Computed values

Compound, Space group, Theory, Formation energy from the elements [eV/atom]
monoclinic MoCu16Ca7S16, C2/m, r2SCAN, -1.0
triclinic NbMnO4, P-1, r2SCAN, -2.6
cubic Zn7Y16PbS32, P-43m, r²SCANh, -2.0
Ba4O3H2, Cmce, r2SCAN, -2.0
tetragonal BiSrS2F, P4/nmm, r²SCAN+rVV10, -2.0
hexagonal BeHfSi, P63/mmc, r2SCAN, -0.7
Y3Tl, P63/mmc, r2SCAN, -0.3
tetragonal Ca27SeO53, I4mm, r2SCAN, -2.1
Fe8Ga, I4/mmm, r2SCAN, 0.0
trigonal Ir2Er3Li, P-3m1, r2SCAN, -0.8
double perovskite Sr2AlTaO6, Fm-3m, r2SCAN, -3.4
orthorhombic Al3Ir2, Immm, r2SCAN, -0.9